DFT results

Ba2Cu2SSe2 (space group P-1) / HSE06 / length of lattice vector a 4.203 angstrom / length of lattice vector b 6.539 angstrom / length of lattice vector c 7.293 angstrom / ρ_calc 5.688 g cm⁻³ / nearest-neighbor distance averaged over all atoms 2.601 angstrom / average distance between S and its 2 nearest neighbours 2.369 angstrom
B2 PdAl (space group Pm-3m), Hg substituting for Al, 1 in 16 / r2SCAN / length of lattice vector a 3.069 angstrom / average of the 8 shortest interatomic distances from the doping site 2.788 angstrom / relative change in volume per atom 1.669 %
GaLaPd2 (space group R-3m), indium on the gallium site (In_Ga), 1 in 8 / r2SCAN / length of lattice vector a 4.447 angstrom / length of lattice vector c 14.68 angstrom / average of the 6 shortest interatomic distances from the doping site 2.717 angstrom / relative change in volume per atom 1.050 %
Cd2Mg2S3Te (space group P3m1), antimony on the tellurium site (Sb_Te), 1 in 4 / r2SCAN / length of lattice vector a 4.184 angstrom / length of lattice vector c 13.84 angstrom / average of the 4 shortest interatomic distances from the doping site 2.741 angstrom / relative change in volume per atom -0.452 %
Cu3Pd (space group P63/mmc) / r2SCAN / length of lattice vector a 5.205 angstrom / length of lattice vector c 4.222 angstrom / ρ_calc 9.960 g cm⁻³ / nearest-neighbor distance averaged over all atoms 2.559 angstrom / shortest interatomic distance 2.545 angstrom
Al2MgSe4 (space group I-42m), arsenic on the selenium site (As_Se), 1 in 20 / PBEsol / length of lattice vector a 5.415 angstrom / length of lattice vector c 11.81 angstrom / average of the 3 shortest interatomic distances from the doping site 2.489 angstrom / relative change in volume per atom 0.099 %
Ga4Pt3Y (space group P4/mmm) / r2SCAN / length of lattice vector a 4.070 angstrom / length of lattice vector c 8.784 angstrom
Al3Ir (space group P63/mmc), lithium on the iridium site (Li_Ir), 5.56% Li / r2SCAN / length of lattice vector a 4.266 angstrom / length of lattice vector c 7.758 angstrom / average of the 11 shortest interatomic distances from the doping site 2.636 angstrom / relative change in volume per atom -0.028 %
Mg3N8Si3Y2 (space group Pm) / r2SCAN / length of lattice vector a 4.821 angstrom / length of lattice vector b 6.539 angstrom / length of lattice vector c 6.139 angstrom
Li2O (space group Pnma), selenium on the oxygen site (Se_O), 1 in 16 / HSE06 / length of lattice vector a 5.149 angstrom / length of lattice vector b 3.181 angstrom / length of lattice vector c 5.959 angstrom / average of the 7 shortest interatomic distances from the doping site 2.341 angstrom / relative change in volume per atom 7.874 %
CaSe8Y6 (space group Fm-3m) / r2SCAN / length of lattice vector a 11.51 angstrom
B3 BeS / r2SCAN / length of lattice vector a 4.869 angstrom [experimental value: a = 4.862 Å (zinc blende)]
Hf3Te2 (space group I4/mmm), copper on the hafnium site (Cu_Hf) (13-fold site), 1 in 15 / r²SCAN+rVV10 / length of lattice vector a 3.687 angstrom / length of lattice vector c 18.18 angstrom / average of the 13 shortest interatomic distances from the doping site 3.248 angstrom / relative change in volume per atom -0.184 %
LiNbO3-type LiO3Ta, calcium on the lithium site (Ca_Li), 1 in 8 / r2SCAN / length of lattice vector a 5.246 angstrom / length of lattice vector c 13.74 angstrom / average of the 6 shortest interatomic distances from the doping site 2.389 angstrom / relative change in volume per atom 3.644 %
D019 Ir3W (space group P63/mmc), tantalum on the iridium site (Ta_Ir), 1 in 18 / r2SCAN / length of lattice vector a 5.522 angstrom / length of lattice vector c 4.415 angstrom / average of the 12 shortest interatomic distances from the doping site 2.754 angstrom / relative change in volume per atom 1.033 %
Ag2CdSiS4 (space group Pmn21), Cu substituting for Cd, 1 in 4 / r2SCAN / length of lattice vector a 7.523 angstrom / length of lattice vector b 7.031 angstrom / length of lattice vector c 6.552 angstrom / average of the 4 shortest interatomic distances from the doping site 2.322 angstrom / relative change in volume per atom -2.630 %